Calculated properties

formula; space group; method; ΔE_hull [meV atom⁻¹]; E_coh per atom [eV/atom]; D_calc [g/cm3]; ΔEf with SOC [eV/atom]
LiCaUS4; Imma; r²SCAN+rVV10; 61; 4.94; 3.94; -1.793